Calculated properties

compound & space group & case & theory & remark & magnetic moment per atom [Bohr magnetons per atom] \\
\hline
ordered Sr0.5Ca0.5MnBi2 & No. 99 & ε_[100] = -2.4%, uniaxial & PBEsol & not the ground state & 1.0 \\
L12 Fe3Au & - & - & revPBE & doubtful & 2.0 \\
Pb2RuSnO6 & No. 123 & - & HSE06 & - & 0.2 \\
BaCrO2 & No. 123 & - & PBE & - & 0.0 \\